Simulation summary

formula	space group	case	functional	remark	result
Hf2ZnN	Cmcm, no. 63	-	PBEsol	-	DOS within ~0.4 eV of E_F 0.423 states/eV per atom
CaScPt2Al	I-4m2, no. 119	-	r²SCAN+SOC	-	DOS within ~0.4 eV of E_F 0.500 states/eV per atom
MgSn2HgTe4	P2/m, no. 10	neutral interstitial Li atom (Li_i), calculated in a cell of 32 atoms	BLYP	-	DOS within ~0.4 eV of E_F 0.250 states/eV per atom
Y3GeTe2	C2/m, no. 12	I dopant on a Te site (I_Te) (site 1 of 3), site fraction 1/12	PBEsol	-	DOS within ~0.4 eV of E_F 0.343 states/eV per atom
Sc2ZnAl3	R-3m, no. 166	-	HSE06	-	DOS within ~0.4 eV of E_F 0.541 states/eV per atom
Ba2CuSn3	Fmmm, no. 69	neutral Cu vacancy defect (Vac_Cu), calculated in a cell of 24 atoms	PBEsol	-	DOS within ~0.4 eV of E_F 0.490 states/eV per atom
Ti10Mn8FeRu	I4/mmm	-	PBEsol	-	DOS within ~0.4 eV of E_F 1.010 states/eV per atom; DOS spin polarization near E_F -33.15 %; Hill shear modulus 71.52 GPa; E_VRH 186.8 GPa; max. Γ phonon freq. (computed cell) 334.0 cm-1; max. atomic spin moment m_s 0.891 Bohr magnetons
HfZr6N7	C2/m, no. 12	neutral Zr vacancy defect (Vac_Zr) (site 1 of 3), calculated in a cell of 28 atoms	optB88-vdW	-	DOS within ~0.4 eV of E_F 0.287 states/eV per atom
WMn2Si	Fm-3m	Mo substituting for W, 1 in 8	r²SCAN+SOC	-	DOS within ~0.4 eV of E_F 0.443 states/eV per atom
BaLaTe2	R3m, no. 160	neutral La on the Ba site (La_Ba), calculated in a cell of 28 atoms	r²SCAN+SOC	-	DOS within ~0.4 eV of E_F 0.572 states/eV per atom
Ta2W2S3Se5	Pm, no. 6	-	HSE06+D3(BJ)	-	DOS within ~0.4 eV of E_F 0.308 states/eV per atom
Ta4Cr2C3	P3m1, no. 156	neutral Cr vacancy defect (Vac_Cr) (site 1 of 2), calculated in a cell of 36 atoms	PBEsol	-	DOS within ~0.4 eV of E_F 0.471 states/eV per atom
YRS (YbRh2Si2)	I4/mmm, no. 139	-	r²SCAN	doubtful	DOS within ~0.4 eV of E_F 2.164 states/eV per atom
Sr2CuZn7	C222, no. 21	Ni dopant on a Zn site (Ni_Zn) (site 4 of 5), site fraction 1/21	r²SCAN+rVV10	-	DOS within ~0.4 eV of E_F 0.489 states/eV per atom
Mg6VCrO8	P4/mmm, no. 123	-	r²SCAN+rVV10	-	DOS within ~0.4 eV of E_F 0.063 states/eV per atom; DOS spin polarization near E_F 98.25 %; max. atomic spin moment m_s 3.364 Bohr magnetons
MgZn4	C2/m	neutral Mg vacancy, 30-atom cell	PBEsol	-	DOS within ~0.4 eV of E_F 0.322 states/eV per atom